[ωB97X-D3(BJ)] gaseous Rh(O2CH)2⁻, singlet, anion of: bis(formato)rhodium: Hirshfeld charge q(Rh) = 0.07 e, Hirshfeld charge on each formato ligand = -0.54 e
[HSE06 (partly with r2SCAN force constants) + T-matrix and Boltzmann transport] diamond (C), N_i center, 1 × 10²⁰ cm⁻³ neutral defects, each with 1 unpaired spin (remark: the same calculation in r2SCAN missed its lab check; leaves out scattering by the defect's spin or reorientation; from a small supercell, whose images affect the defect strongly): κL (300 K, massless defect, IFC perturbation only) = 1120 W/m-K
[PBEsol + defect scattering theory] IrAl (space group Pm-3m), off-center H on the Ir site (remark: not checked against measurements; spin-orbit coupling would change it): dilute-limit defect resistivity per at.% = 7.75 μΩ cm per at.%
[HSE06 on r2SCAN geometries] InGaZnO4 with an amorphous structure, Zn atom (neighbours O at 1.86, 1.88 and 1.91 Å; nearest metal Zn at 2.74 Å; 2.52 Å from the defect) at an O vacancy (charge +2; the missing O was bonded to 1 In, 1 Ga and 2 Zn; nearest metals Zn at 1.9 Å, Ga at 2.1 Å, Zn at 2.5 Å, In at 3.0 Å and Ga at 3.1 Å) (remark: such values missed their lab check; a learned potential made the glass): ⁶⁷Zn NQCC (C_Q) = 56.4 MHz, electric field gradient asymmetry parameter = 0.33